h-BN, C_N-C_N, at the measured lattice, charge +1, spin 1/2, about C2v symmetry
functional: DD-PBE0 on HSE06 geometries
net spin on all the B atoms: 0.14 electrons
net spin on all the C atoms: 0.55 electrons
net spin on all the N atoms: 0.31 electrons

4H-SiC, Ge_Si-B_Si, 4H polytype, charge 0, spin 1/2, on the hexagonal site of Si and the hexagonal site of Si, about C1 symmetry
functional: DD-PBE0 on HSE06 geometries
net spin on all the B atoms: 0.02 electrons
net spin on all the C atoms: 0.91 electrons
net spin on all the Ge atoms: 0.00 electrons
net spin on all the Si atoms: 0.07 electrons

low quartz (SiO2), Zr_Si-B_Si, charge 0, spin 1/2, about C1 symmetry
functional: PBEsol on HSE06 geometries
net spin on all the B atoms: -0.01 electrons
net spin on all the O atoms: 1.00 electrons
net spin on all the Si atoms: 0.00 electrons
net spin on all the Zr atoms: 0.01 electrons